DFT results

According to MACE-MPA-0 (machine-learned potential), Ti3Rh [Fm-3m, no. 225] (remark: not the ground state) has a lowest optical phonon at the zone centre (negative if imaginary) of 113.4 cm⁻¹.